Calculated properties

beta-YF3-type gadolinium fluoride, (100) face, 9.8 Å thick film by DFT (PBEsol) → average nearest-neighbour interatomic distance 2.232 angstrom, z$_{max}$ − z$_{min}$ of the slab's atomic positions 8.958 angstrom, minimum interatomic distance 2.155 angstrom
LaYCu2O4 in P-3m1, (11-20) surface, 3.7 Å film by HISS+SOC → computed minimum direct band gap 4.266 eV
cubic GaIr$_7$ in Fm-3m, #225, neutral C interstitial, Ga-rich environment, 32 atoms per supercell by optB88-vdW (remark: doubtful: it includes the strain energy of another functional's geometry) → ΔE$_f$ 2.96 eV
Zr2TaSe6 in C2/m by r2SCAN+D3(BJ) → mean density of states in a window of roughly ±0.2 eV centred on E$_F$ 0.326 states/eV per atom
orthorhombic ZnMgSiO$_4$ in Pmc2$_1$, #26, Li substitutional on Mg, sublattice concentration 1/4 by HSE06 hybrid DFT → computed largest spacing between adjacent energy levels near the Fermi level 4.619 eV, computed electronic gap between occupied and empty levels 0.472 eV, net spin magnetisation per cell 1 μ_B, maximum local spin moment 0.281 μ_B
FeIr2Pd in R-3m, (11-20) surface, 6.7 Å film by DFT (PBEsol) → average nearest-neighbour interatomic distance 2.531 angstrom, z$_{max}$ − z$_{min}$ of the slab's atomic positions 5.512 angstrom, minimum interatomic distance 2.465 angstrom
Sc4S5Se in C2/m, (010) surface, 5.5 Å film by N12-SX → electron affinity χ 4.09 eV
wurtz-stannite CdCu$_2$SiSe$_4$, As substitutional on Cu, sublattice concentration 1/8 by SG4 → substitution energy E$_{sub}$ 1.97 eV
AmCl3 in P63/m, (0001) surface, 8.2 Å film by r2SCAN meta-GGA → net magnetization 1.50 μB/atom
tetragonal Al$_2$CuCo$_2$ in I4/mmm, #139, (110) face, 8.0 Å thick film by r2SCAN meta-GGA → mean density of states in a window of roughly ±0.2 eV centred on E$_F$ 0.565 states/eV per atom, spin polarization ratio near the Fermi energy -36.70 %, maximum local spin moment 1.603 μ_B
Sc4AsSb2Bi in P2/m, neutral Sb vacancy (site 2 of 2), 32-atom cell by r2SCAN meta-GGA → mean density of states in a window of roughly ±0.4 eV centred on E$_F$ 0.240 states/eV per atom
tetragonal Zn$_2$La$_3$Sr in P4/mmm, #123, Cu substitutional on Zn, sublattice concentration 1/8 by HSE06 hybrid DFT (remark: doubtful: it includes the strain energy of another functional's geometry) → substitution energy E$_{sub}$ 0.28 eV